We ran DD-PBE0 on HSE06 geometries on Cl substituting for C (Cl_C) in 4H-SiC in P63mc, no. 186 (4H polytype, charge +2, spin 1/2, on the hexagonal site of C, about Cs symmetry, nucleus: Cl with 4 Si at 2.26 to 2.50 Å, part of the defect, 2.5 Å from the atom with the most spin) and found that its quadrupole coupling eQVzz/h of ³⁵Cl is 13.2 MHz and its net spin on the atom (in its Voronoi cell) is 0.020 electrons.